Simulation summary

(0001) surface of β-Si3N4 bearing 6.0 NH2 and 6.0 NH per square nanometer, band of the Si-N stretch of NH2 bonded to Si (mixed with the motion of the slab's own bonds; 6 modes per cell) at the reacting site before the step N-H* + HfBr4 → N-HfBr3* + HBr, lateral cell size 1.5 nm² by PBEsol (remark: not checked against measurements; rough, from few k-points) => sum of the two in-plane components of the infrared intensity per cell 380 km/mol
otherwise H-passivated Si(001)-(2×1) surface, band of the Si-B stretch of BH2 bonded to two Si (one mode per cell) at the reacting site after the step BH3(g) → BH2* + H* (at neighbouring atoms of two dimers in one row (bare Si and bare Si)), lateral cell size 2.4 nm² by PBEsol (remark: not checked against measurements; the product may have lower forms) => IR intensity per cell with the field normal to the surface 0.3 km/mol
SiO2(101) (α-cristobalite, 4.9 single silanols/nm²), band of the bend of OH bonded to Si (mixed with the Si-O stretch of OH bonded to Si; motion of the slab's own bonds; 2 modes per cell) at the reacting site before the step O-HfBr3* + H → O-HfBr2* + HBr (earlier: HfBr4 binds at O-H and loses Br as HBr), lateral cell size 1.6 nm² by PBEsol (remark: not checked against measurements; less sure, as it couples to atoms that were held) => IR intensity per cell with the field normal to the surface 68 km/mol